Cs<sub>3</sub>LuCl<sub>6</sub> (R-3c, rhombohedral) by DFT-HSE06 -> cell volume per atom 40 Å³/atom
Cu4IBr3 (Amm2) by r2SCAN+rVV10 -> formation enthalpy -0.2 eV/atom